LAK ΔSCF on r2SCAN geometries predicts that a Zn atom (neighbours O at 2.00, 2.03, 2.05 and 2.23 Å; H at 1.79 Å; nearest metal In at 2.93 Å; 1.79 Å from the defect) at interstitial H (charge -1; as H on metal; nearest metals Zn at 1.8 Å, In at 1.9 Å, Zn at 2.5 Å, In at 3.4 Å and Zn at 3.5 Å) in a-InGaZnO4 (cooling rate 3 K/ps) (remark: not checked against measurements; a learned potential made the glass; usually not the lowest form at this charge; includes a lasting rearrangement of the glass; without the cell's charged background, about 0.2 eV higher per unit of positive charge) has a ΔBE(Zn 2p) relative to the Zn mean in the defect-free film of 0.08 eV.